When PbTe$_{6}$Zn$_{5}$ [P3m1, no. 156] is calculated with PBEsol+D3(BJ), the calculated smallest direct gap is 1.022 eV.
We ran evGW0@PBEsol on ordered GeSe$_{0.5}$Te$_{0.5}$ [Pmn2$_{1}$, no. 31] and found that its calculated smallest direct gap is 0.925 eV.
We ran HSE on Al$_{3}$As$_{2}$InP$_{2}$ [Cmm2, no. 35] (on the lattice of GaAl3P2As2) and found that its calculated smallest direct gap is 1.929 eV.
We ran r2SCAN0 on S$_{6}$SnTiZr [P3m1, no. 156] and found that its calculated smallest direct gap is 2.304 eV.
When Pb$_{2}$SSe$_{5}$Zn$_{4}$ [P3m1, no. 156] is calculated with HSE, the calculated smallest direct gap is 1.546 eV and the hole mass (harmonic mean over directions) is 1.226 m_e.
We ran HSE on Cd2Zn3Te2O3 [P1] (on the lattice of Mg2Zn3Te2O3) and found that its calculated smallest direct gap is 1.019 eV.
When ordered MoTe$_{1.75}$Se$_{0.25}$ [Cm, no. 8] (-3.6% biaxial strain in the (100) plane) is calculated with r2SCAN+rVV10, the calculated smallest direct gap is 0.914 eV.
When Cs2InBiI6 [R3] (on the lattice of Rb2InBiI6) is calculated with HSE, the calculated smallest direct gap is 1.151 eV.
We ran HSE06+D3(BJ) on Hf2Pt3S5Se5 [P3m1] and found that its calculated smallest direct gap is 1.208 eV.
When In$_{8}$N$_{7}$Sb [P-4m2, no. 115] is calculated with HISS+SOC (remark: doubtful: the gap is so narrow that the bands may be crossed or inverted), the calculated smallest direct gap is 0.236 eV.
When Ge$_{4}$SSeSn$_{4}$Te$_{6}$ [P-1, no. 2] (+2.4% biaxial strain in the (001) plane) is calculated with PBE0, the calculated smallest direct gap is 0.965 eV.
We ran SCAN+rVV10 on ordered BBr$_{1.5}$I$_{1.5}$ [P-6, no. 174] (at 3 GPa) and found that its calculated smallest direct gap is 2.581 eV.
When ScPS4 [P-1] (-0.75% biaxial strain in the (001) plane) is calculated with MN15, the calculated smallest direct gap is 4.627 eV.
We ran PBEsol+D3 on AuO2F [C2221] and found that its calculated smallest direct gap is 1.202 eV.
We ran DD-RSH-CAM on CaF2 [P63/mmc] and found that its calculated smallest direct gap is 11.71 eV. Experiment gives CaF2 (fluorite, Fm-3m) a smallest direct gap of 11.7 eV (single crystal, Γ15-Γ1 interband transition, above exciton peak, reflection spectra).
We ran r2SCANh on bismuth tungstate [Aea2, no. 41] and found that its calculated smallest direct gap is 3.433 eV.
We ran LDA on C$_{3}$H$_{2}$F$_{6}$O$_{4}$S$_{2}$ [P2$_{1}$, no. 4] (at 2 GPa) and found that its calculated smallest direct gap is 5.396 eV.
We ran HSE on PbBPO5 [P3121] (-1.2% biaxial strain in the (10-10) plane) and found that its calculated smallest direct gap is 6.227 eV and its median energy of the optical transitions is 11.64 eV.
We ran r2SCAN+D4 on C$_{2}$H$_{8}$N$_{4}$O$_{3}$ [P2$_{1}$/c, no. 14] (at 0.5 GPa) and found that its calculated smallest direct gap is 5.894 eV.
We ran HSE on Li$_{2}$O$_{8}$Ti$_{3}$Zn [P2$_{1}$3, no. 198] (+1.6% biaxial strain in the (001) plane, other dimensions held) and found that its calculated smallest direct gap is 4.949 eV.
We ran HSE on As$_{2}$Ba$_{3}$S$_{8}$ [P-3m1, no. 164] (-0.75% biaxial strain in the (0001) plane) and found that its calculated smallest direct gap is 2.270 eV, its hole mass (harmonic mean over directions) is 0.723 m_e and its median energy of the optical transitions is 7.329 eV.
When CaF$_{6}$LiLu [P3, no. 143] is calculated with TM, the calculated smallest direct gap is 7.855 eV.
When CaO$_{5}$Pb$_{2}$ [P-1, no. 2] is calculated with r2SCAN0, the calculated smallest direct gap is 2.533 eV and the median energy of the optical transitions is 7.567 eV.
When Mo$_{3}$S$_{4}$Se$_{2}$ [Cm, no. 8] (at 2 GPa) is calculated with evGW0@PBEsol, the calculated smallest direct gap is 1.563 eV.